DFT results

formula  space group  case  measured  method  remark  result
rhombohedral In4SnMgSe8  R3m, rhombohedral  neutral selenium monovacancy (next to 3 In and 1 Sn), simulation box of 28 atoms  -  optPBE-vdW  -  average DOS within approximately ±0.4 eV of the Fermi level 0.116 states/eV per atom
tetragonal Ni15FeMn4  P4/mmm, tetragonal  -  -  PET-OMat-S (machine-learned potential)  -  ΔEf -0.12 eV per atom
monoclinic NiCo3Mo2Si6  Pm, monoclinic  -  -  DFT (r2SCAN)  -  average distance between Ni and its 8 nearest neighbours 2.365 Å; average distance between Co and its 8 nearest neighbours 2.351 Å
hexagonal La2O3(10-11) surface  P-3m1, trigonal  8.9 Å thick  bulk La2O3 (P-3m1): band gap = 6.0 eV (indirect, approximate)  HISS+SOC  -  calculated band-gap energy 2.54 eV
tetragonal Nb5Se4(001) surface  I4/m, tetragonal  6.8 Å thick  -  DFT-LDA  -  average DOS within approximately ±0.2 eV of the Fermi level 0.669 states/eV per atom
trigonal La3N2S(11-20) surface  P-3m1, trigonal  9.5 Å thick  -  hybrid DFT (HSE06)  -  average DOS within approximately ±0.2 eV of the Fermi level 0.309 states/eV per atom
tetragonal Ti5Te4(101) surface  I4/m, tetragonal  6.9 Å thick  -  vdW-DF3-opt1  doubtful: it includes the strain energy of another functional's geometry  surface energy γ 1.32 J m⁻²
tsumgallite (HGaO2)  -  (010) surface plane, 4.5 Å thick  -  DFT (r2SCAN)  -  surface energy γ 1.30 J m⁻²
monoclinic AgRbS3(001) surface  C2/c, monoclinic  10.5 Å thick  -  HISS  -  calculated band-gap energy 3.04 eV
tetragonal Zn2CuAg(100) surface  I-4m2, tetragonal  3.7 Å thick  -  DFT-LDA  doubtful: it includes the strain energy of another functional's geometry  surface energy γ 1.44 J m⁻²
monoclinic Al4MgO7  C2/c, monoclinic  neutral aluminum interstitial, 48-atom simulation cell, with respect to the elemental phases  -  DFT (PBEsol)  -  defect formation energy 4.30 eV
monoclinic Bi2In3Ba  C2/m, monoclinic  -  -  DFT (PBEsol)  -  frequency of the lowest Γ-point optical mode (negative values denote imaginary frequencies) 24.33 cm⁻¹
monoclinic Sn2Ge2Si3C  Pm, monoclinic  -  -  WC  doubtful: it includes the strain energy of another functional's geometry  ΔEf 0.36 eV per atom
monoclinic Ni2Co(010) surface  C2/c, monoclinic  11.0 Å thick  -  DFT (r2SCAN)  -  average DOS within approximately ±0.2 eV of the Fermi level 1.054 states/eV per atom; near-EF spin polarization -69.93 %; highest spin magnetic moment among all atomic sites 2.130 μB
orthorhombic NbLi3O4  Pmn2_1, orthorhombic  neutral oxygen interstitial, 32-atom simulation cell, with respect to the elemental phases  -  rVV10  doubtful: it includes the strain energy of another functional's geometry  defect formation energy 1.13 eV
tetragonal Nb3S2  I4/mmm, tetragonal  -  -  rev-vdW-DF2  -  average volume per atom 17.1 Å³ per atom